DFT results

[rev-vdW-DF2] LiPO2F2 in C2/m: calculated excess of a free layer's least direct gap over its band gap = 0.00 eV, depth of a free layer's highest filled level below the vacuum's = 8.21 eV, step in the vacuum level across a free layer = 0.00 eV, calculated excess of a free layer's band gap over the crystal's = 0.25 eV, net moment of a free layer = 0 μB per nm²
[r2SCAN+rVV10] SbAsTe3 in R3c: calculated excess of a free layer's least direct gap over its band gap = 0.09 eV, depth of a free layer's highest filled level below the vacuum's = 5.25 eV, step in the vacuum level across a free layer = 0.63 eV, calculated excess of a free layer's band gap over the crystal's = 0.84 eV, net moment of a free layer = 0 μB per nm²
[r2SCAN+U+rVV10] PdV2Br6 in P-31m: calculated excess of a free layer's least direct gap over its band gap = 0.00 eV, depth of a free layer's highest filled level below the vacuum's = 5.94 eV, step in the vacuum level across a free layer = 0.00 eV, calculated excess of a free layer's band gap over the crystal's = 0.03 eV, net moment of a free layer = 10.6 μB per nm²
[r2SCAN+rVV10] BeHF in Cmcm: calculated excess of a free layer's least direct gap over its band gap = 0.20 eV, depth of a free layer's highest filled level below the vacuum's = 8.03 eV, step in the vacuum level across a free layer = 0.00 eV, calculated excess of a free layer's band gap over the crystal's = 0.49 eV, net moment of a free layer = 0 μB per nm²
[r2SCAN+rVV10] Sn2P2S6 in P-1: calculated excess of a free layer's least direct gap over its band gap = 0.16 eV, depth of a free layer's highest filled level below the vacuum's = 6.24 eV, step in the vacuum level across a free layer = 0.00 eV, calculated excess of a free layer's band gap over the crystal's = 0.25 eV, net moment of a free layer = 0 μB per nm²
[r2SCAN+rVV10] ZrBr2 in P63/mmc: calculated excess of a free layer's least direct gap over its band gap = 0.65 eV, depth of a free layer's highest filled level below the vacuum's = 3.87 eV, step in the vacuum level across a free layer = 0.00 eV, calculated excess of a free layer's band gap over the crystal's = 0.28 eV, net moment of a free layer = 0 μB per nm²
[r2SCAN+D4] hexagonal MoTe2: calculated excess of a free layer's least direct gap over its band gap = 0.00 eV, depth of a free layer's highest filled level below the vacuum's = 5.04 eV, step in the vacuum level across a free layer = 0.00 eV, calculated excess of a free layer's band gap over the crystal's = 0.24 eV, net moment of a free layer = 0 μB per nm²
[r2SCAN+D4] 2H-WSe2: calculated excess of a free layer's least direct gap over its band gap = 0.00 eV, depth of a free layer's highest filled level below the vacuum's = 5.32 eV, step in the vacuum level across a free layer = 0.00 eV, calculated excess of a free layer's band gap over the crystal's = 0.52 eV, net moment of a free layer = 0 μB per nm²